Simulation summary

With LC-ωPBE-D3(BJ)/SMD//B3LYP-D4, we obtain for the conversion of CH3C(O)OOH and Si(OH)3(SiH2CH3) to CH3COOH and Si(OH)3(OSiH2CH3) in an aqueous medium (pure water as a continuum only, non-dissociated solutes at 1 mol/L) (remark: checked against only a few measurements) a reaction free energy at 25 °C of -552.5 kJ/mol.
Calculations on the reaction O-H* + GeF4 → O-GeF3* + HF (first ligand exchange) on hydroxylated monoclinic HfO2(-111) surface bearing 2.3 terminal OH and 2.3 bridging OH per nm² (in-plane supercell area of 1.31 nm²) with rev-vdW-DF2//r2SCAN+rVV10 (remark: not checked against measurements; other bonds change too) yield a reactant E_ad (negative for exothermic adsorption) of -2.59 eV.
With LAK with a full core hole on r2SCAN geometries, we obtain for an O atom (neighbours Ga at 1.81 Å (which has 4 O), Zn at 1.90 Å (4 O), Zn at 1.92 Å (4 O)) in amorphous gallium-zinc oxide (1:5 Ga:Zn) (quenched structure 6, no defects, broadening of 1 eV, energy axis shifted so the ZnO peak matches experiment) (remark: such values missed their lab check; a learned potential made the glass) an onset energy of the oxygen K-edge NEXAFS spectrum at the 0.25 Mb level of 532.46 eV, a center of mass of the O K-edge XAS spectrum between 528 and 548 eV of 538.74 eV, a position of the 1st of 3 absorption peaks at the O K edge of 535.8 eV, an energy of the 2nd of 3 maxima in the oxygen K-edge X-ray absorption spectrum of 537.4 eV and an oxygen K-edge NEXAFS peak position (3rd peak out of 3) of 545.3 eV.
With RPBE ΔSCF on r2SCAN+rVV10 geometries, we obtain for a C atom (bonded to 3 H and N) of intact adsorbed HNEtMe on clean (111) surface of iridium (coverage = 0.98/nm2) (remark: its lab check passed, but had no case like this) a C 1s core-level binding energy relative to E_F (calibrated against one experimental peak) of 285.39 eV.
With LC-ωPBE-D3(BJ)/SMD//B3LYP-D4 with no outer waters, we obtain for the aqueous conversion of [RuO2(H2PO4)(OH)(H2O)] (trigonal bipyramidal, singlet, ligand bound by 1 phosphoryl O, protonated at phosphoryl O ×2) to [RuO(HPO4)(OH)2] (square pyramidal, singlet, ligand bound by 2 phosphoryl O, protonated at phosphoryl O) (balanced by liquid water; ligand, in any protonation state: phosphate) (remark: not checked against measurements; a closed shell was kept, though an open one is lower) a standard Gibbs energy change at 25 °C of 5.5 kJ/mol.
Calculations on Ca on La's site next to interstitial H in rhombohedral LaAlO3 (R-3c) (in its lowest form at each charge) with HSE06 (remark: rough, as the host's stress is far from linear; the supercell may bias an open shell's anisotropy; not checked against measurements) yield a CTL (+1/0) referenced to the valence band edge, cell volume changed hydrostatically by -1.5% of 0.156 eV, a CTL (+1/0) referenced to the valence band edge, cell volume changed hydrostatically by +1.5% of 0.189 eV and a (+1/0) charge transition level above the VBM at +2% biaxial strain in the (001) plane of 0.163 eV.
Calculations on Si_2O≡Si dangling bond near the Si(001)/Al2O3 interface (0.6 Å into the Si from interface 1, the upper (001) face of Si against Al2O3, total charge 0, reaction: Si-H + NH3 → Si-NH2 + H2) with r2SCAN + harmonic transition-state theory (remark: one path at one site in one model; the bonds that change differ from those named; only H's modes are counted, with one too many at the saddle; no tunnelling; not checked against measurements) yield a k_H/k_D for the forward reaction at 125 °C of 1.7 and a k_H/k_D for the forward reaction at 400 °C of 1.3.
Calculations on Si–Si bond scission by aqueous HF2⁻ in SiF3-Si(SiH3)(GeH3)2 (SiGe cluster model) (explicit solvation by 3 further H2O, 1 mol dm⁻³ etchant, by an associative mechanism) with ωB97M-V/SMD//B3LYP-D4 (remark: this method missed its lab check) yield an electronic energy of the fourth transition state relative to the separated reactants (Si-O forms and H transfer) of -56.8 kJ/mol, an electronic energy of the fourth intermediate relative to the separated reactants (with the bond broken and a new group on the center) of -85.2 kJ/mol, an electronic energy of the fifth transition state relative to the separated reactants (2 H transfers) of -42.0 kJ/mol and an electronic energy change from the isolated reactants to the product complex of -213.0 kJ/mol.
Calculations on O_i in hexagonal Ti3SiC2 (P6_3/mmc, hexagonal) (ground-state site, O source gas: O2) with RPBE on rescaled r2SCAN geometries (remark: not checked against measurements; the lowest interstitial has a host atom off its site, which may take a high barrier to reach) yield a solution energy without ZPE correction of -2.11 eV and a ZPE-corrected solution energy (ZPE from r2SCAN) of -2.07 eV.
With RPBE//rev-vdW-DF2, we obtain for bond scission in Al(CH3)3* to give Al(CH3)2* and CH3* on Al-terminated Al3Ta(110) with a pre-existing I adlayer of 5.7 atoms per nm² (in-plane cell area 1.4 nm²) (remark: only an estimate, as no saddle converged; it binds differently on the clean surface; the clean surface's value is doubtful) a TS energy shift, covered minus clean surface, gas-referenced of 0.61 eV.
With LAK on r2SCAN geometries, we obtain for an O atom (bonded to 1 In and 2 Ga; 3.30 Å from the defect) at interstitial H (charge +1; as a hydroxyl; nearest metals In at 2.5 Å, In at 2.7 Å, In at 2.7 Å, In at 2.8 Å and In at 2.9 Å) in amorphous indium-gallium oxide (2:1 In:Ga) (remark: such values missed their lab check; a learned potential made the glass) a ¹⁷O quadrupole coupling constant (C_Q) of 4.93 MHz.
With HSE06, we obtain for N on O's site next to W on Hf's site in HfZrO4 (Pc) (an ordered alloy, in its lowest form at each charge) (remark: the supercell may bias an open shell's anisotropy; not checked against measurements) a CTL (+1/0) referenced to the valence band edge, cell volume changed hydrostatically by -1.5% of 3.775 eV, a CTL (+1/0) referenced to the valence band edge, cell volume changed hydrostatically by +1.5% of 3.603 eV, a (+1/0) charge transition level above the VBM at -2% biaxial strain in the (001) plane of 3.830 eV, a (+1/0) charge transition level above the VBM at -1% strain under uniaxial stress along [100] of 3.713 eV and a (+1/0) charge transition level above the VBM at +1% strain under uniaxial stress along [100] of 3.659 eV.
Calculations on the recoil ejection of F from the surface of initially bare diamond(100), with symmetric dimers (2×1), then modified (added F: 4.0 per nm²) (kick along the outward normal to the F atom, which has 1 F-C bond to the surface and is outermost, 1.01 nm² cell at 0 K, one trajectory after a recoil of 5.59 eV) with r2SCAN molecular dynamics yield a F_restoring on F at t = 7.6 fs of 4.30 eV/Å, a F_restoring on F at t = 17.61 fs of 2.91 eV/Å, a F_restoring on F at t = 31.84 fs of 1.00 eV/Å and a F_restoring on F at t = 50.04 fs of 0.26 eV/Å.
With r²SCAN, we obtain for NaCl-type ZnO with 16.7% Li and 16.7% Sc substitution on the cation sublattice (zero stress, one Zn32Li8Sc8O48 special quasirandom structure (SQS)) (remark: the same calculation in r2SCAN+rVV10 missed its lab check) an E − E_wz of -10.8 meV per formula unit.
Calculations on an ordered monolayer of the phosphonic acid C6H2F5O3P (R-PO(OH)2 → RPO3H* + ½ H2, R = pentafluorophenyl) on (110) face of bare molybdenum with optB88-vdW on rev-vdW-DF2 geometries (remark: not checked against measurements; a small difference, which magnifies errors) yield a reaction energy ΔE_r per molecule inserted into the monolayer (from 2.86 to 3.58 molecules/nm², negative if downhill) of -3.9 eV and a reaction energy ΔE_r per molecule inserted into the monolayer (from 3.58 to 4.09 molecules/nm², negative if downhill) of -4.8 eV.
With r2SCAN with semicore states, we obtain for an O atom (bonded to 3 In and 1 Zn at 1.94 to 2.15 Å) in amorphous indium-zinc oxide (1:3 In:Zn) (undefected host, quenched structure no. 5) (remark: such values missed their lab check; a learned potential made the glass; the sign means little, as η is near 1) a ¹⁷O quadrupole coupling constant (C_Q) of -2.02 MHz.
With r²SCAN, we obtain for La on Ta's site in TaB2 (P6/mmm) a net Bader charge of lanthanum of 1.13 e, a local magnetic moment on La of 0 μ_B, a relaxation volume ΔV_rel of 13.2 Å3, a minimum La-B distance of 2.53 Å and a minimum La-Ta distance of 3.13 Å.
With PBEsol, we obtain for the band of the bend of CH bonded to two C and Hf (mixed with the C-C stretch of CH bonded to two C and Hf; the highest in wavenumber of 6 such; 2 modes per cell) at the reacting site after the step O-H* + (O)2Hf(C5H5)(NMe2)* → (O)3Hf(C5H5)* + HNMe2 (earlier: HfCp(NMe2)3 binds at O-H and loses NMe2 as HNMe2, then the grafted group loses NMe2 as HNMe2 to another O-H) on amorphous SiO2 surface carrying 4.1 × 10¹⁴ OH/cm² (in-plane cell area of 1.5 nm²) (remark: not checked against measurements; one small patch, and a learned potential made the glass; the product may have lower forms; rough, from few k-points) an IR intensity per cell summed over both in-plane directions of 6.3 km/mol.
With r2SCAN on HSE06 geometries, we obtain for Ca on Ga's site next to Fe on Ga's site in wurtzite GaN (P63mc) (charge +1, spin 5/2, about Cs symmetry, nucleus: Fe with 4 N at 1.83 to 1.94 Å, part of the defect and with the most spin) (remark: the ground state is unsure) a site spin magnetisation (Voronoi-cell integration) of 3.403 electrons.
Calculations on an In atom (bonded to 6 O at 2.07 to 2.33 Å) in amorphous In-Zn oxide (In:Zn = 1:2) (defect-free, quenched sample 3) with LAK on r2SCAN geometries (remark: such values missed their lab check, which had only other elements; a learned potential made the glass) yield a ¹¹⁵In quadrupolar coupling constant C_Q of 214 MHz.
With LC-ωPBE-D3(BJ)/SMD//B3LYP-D4, we obtain for the cleavage of the Si–O bond by aqueous HF2⁻ in the Si(OH)3-OSi(OH)F2 cluster model of SiO2 (explicit solvation by 3 further H2O, 1 mol dm⁻³ etchant, by an associative mechanism) (remark: this method missed its lab check) a log₁₀(k_TST/s⁻¹) per bond (25 °C, [etchant] = 1 M) of 5.2.
Calculations on SiH2Cl2(ads) → SiHCl2(ads) + H(ads) on WSi2(112) (tetragonal, Si termination, Cl precoverage 8.0 nm⁻²) (in-plane cell area 1.24 nm²) with RPBE//rev-vdW-DF2 (remark: the surface itself rearranges; the layer rearranges into a lower form than its reference; the layer has a lower arrangement that the search missed; counts from the reactant's rearranged layer; the top may be too high, as its layer is in a higher form than the reactant's; may include a further rebuilding of the surface; the reactant is unbound in this method, so this means little) yield a barrier height from the adsorbed reactant to the transition state of 3.03 eV.
Calculations on the gas-phase dissociative electron attachment e⁻ + AsH(NEtMe)2 → As(NEtMe)2⁻ + H with CCSD(T)//ωB97X-D3(BJ) (remark: not checked against measurements) yield a 0 K thermochemical threshold energy of 1.98 eV.
With r2SCAN on HSE06 geometries, we obtain for a N_O-Zn_Al pair in corundum (Al2O3) (charge +1, spin 1/2, about C1 symmetry, nucleus: Zn with 4 O at 1.84 to 2.01 Å and 1 N at 2.22 Å, part of the defect, 2.22 Å from the atom with the most spin) (remark: this charge is never the stable one) a ⁶⁷Zn electric quadrupole coupling e²qQ/h of -27.4 MHz and a site spin magnetisation (Voronoi-cell integration) of 0.029 electrons.